Simulation summary

monolayer GaS on ZrSiS / r2SCAN+rVV10 with HSE06 band edges (remark: this method failed a lab check: a barrier's change between two contacts, against spectra) / n-type SBH 1.264 eV / p-type SBH 2.01 eV
a-B₂O₃/GaAs insulator-semiconductor interface / r2SCAN with hybrid band edges (remark: a learned potential made the glass; this method failed its lab check) / conduction band offset (B₂O₃ minus GaAs) 3.927 eV / valence band offset (barrier for holes from GaAs into B₂O₃) 5.225 eV
Ta₃B₄/AlGaN₂ (101̄0) contact / r2SCAN with HSE06 band edges (remark: this method failed its lab check) / n-type SBH 1.71 eV / p-type SBH 2.47 eV
Lu₅Si₃/AlN (0001̄) contact / r2SCAN with HSE06 band edges (remark: this method failed its lab check) / n-type SBH 2.26 eV / p-type SBH 3.35 eV
interface between Au (111) and BaSO₄ (001) / r2SCAN+rVV10 with HSE06 band edges / n-type SBH 4.84 eV
NiAl(110) on La-ended La2SiO5(010) (X1 oxyorthosilicate structure) / r2SCAN+rVV10 with HSE06 band edges / n-type SBH 2.13 eV
film of TaSb₂ (101̄) on YOF (0001) / r2SCAN+rVV10 with HSE06 band edges (remark: this method failed a lab check: a barrier's change between two metals on one substrate) / n-type SBH 4.03 eV / p-type SBH 2.63 eV
Pm-3m SmRh(110) on P-3m1 CaZn2P2(0001) / r2SCAN+rVV10 with HSE06 band edges (remark: this method failed a lab check: a barrier's change between two metals on one substrate; 4f levels left out) / n-type SBH 0.54 eV / p-type SBH 0.96 eV